A thin film exposing the (101̄0) face of Ca₃PtAl₃Sn₂ (≈12-Å-thick layer with the outermost Ca substituted by Li, indices in the ordered crystal's lattice basis) was studied in mBEEF, where its density of states N(E) averaged over approximately EF ± 0.2 eV equals 0.453 states/eV per atom.
Within r2SCAN, Fe₄Pt₂Pd₃(001) (C2/m, monoclinic) (15.3 Å thick layer) is found to have a density of states N(E) averaged over approximately EF ± 0.2 eV of 0.667 states/eV per atom, a spin polarization near EF of -65.24 % and a largest atomic spin magnetic moment of 3.416 μB.
Within HSE06, a thin film exposing the (010) face of Sc₆Au₅Ag (approx. thickness: 7 Å, orientation: {110} (parent cubic basis), substitution: Li for outermost Au) is found to have a density of states N(E) averaged over approximately EF ± 0.2 eV of 0.979 states/eV per atom.
Within PBEsol, TiRh₃(101̄0) (P6₃/mmc, hexagonal) (9.4 Å thick layer) is found to have a density of states N(E) averaged over approximately EF ± 0.2 eV of 0.912 states/eV per atom.
Within PBEsol, MgY₂Sc(110) (P4/mmm, tetragonal) (12.4 Å thick layer) is found to have a density of states N(E) averaged over approximately EF ± 0.2 eV of 1.712 states/eV per atom.
Within HSE06, AgInSn₃(001) (C2/m, monoclinic) (11.6 Å thick layer) is found to have a density of states N(E) averaged over approximately EF ± 0.2 eV of 0.338 states/eV per atom.
Within r²SCAN+rVV10, IrCo₂Al(110) (P4/mmm, tetragonal) (3.7 Å thick layer) is found to have a density of states N(E) averaged over approximately EF ± 0.2 eV of 0.496 states/eV per atom, a spin polarization near EF of 2.56 % and a largest atomic spin magnetic moment of 1.783 μB.
Sr₆Zn₅Al(100) (Cmmm, orthorhombic) (8.1 Å thick layer) was studied in PBEsol, where its density of states N(E) averaged over approximately EF ± 0.2 eV equals 0.942 states/eV per atom.
The (110) surface of V2WFe (Fm-3m) (10.4 Å film) was studied in PBEsol, where its density of states N(E) averaged over approximately EF ± 0.2 eV equals 0.852 states/eV per atom, its spin polarization near EF equals -3.34 % and its largest atomic spin magnetic moment equals 1.408 μB.
Within PBEsol, Sc₃Au₂Cu(110) (P4/mmm, tetragonal) (4.7 Å thick layer) is found to have a density of states N(E) averaged over approximately EF ± 0.2 eV of 0.890 states/eV per atom.
Within PBEsol, the (10-10) surface of Zr2AgZn6 (P6/mmm) (13.1 Å film) is found to have a density of states N(E) averaged over approximately EF ± 0.2 eV of 0.653 states/eV per atom.
Within vdW-DF-cx, the (11-20) surface of TiNiAl2 (P3m1) (5.6 Å film) is found to have a density of states N(E) averaged over approximately EF ± 0.2 eV of 0.701 states/eV per atom.
ScTi₂Ga₄(101) (I4/mmm, tetragonal) (12.5 Å thick layer) was studied in HSE06, where its density of states N(E) averaged over approximately EF ± 0.2 eV equals 0.593 states/eV per atom.
V₅Ge(100) (Cmmm, orthorhombic) (4.1 Å thick layer) was studied in r2SCAN, where its density of states N(E) averaged over approximately EF ± 0.2 eV equals 1.148 states/eV per atom.
Within r2SCAN, BaCu₂In(112̄0) (R3̄m, rhombohedral) (9.0 Å thick layer) is found to have a density of states N(E) averaged over approximately EF ± 0.2 eV of 0.620 states/eV per atom.
Within r²SCAN+rVV10, V₂Sn (I4/mmm, tetragonal) is found to have a density of states N(E) averaged over approximately EF ± 0.2 eV of 0.633 states/eV per atom and a mean Fermi speed of 3.400 10⁵ m/s.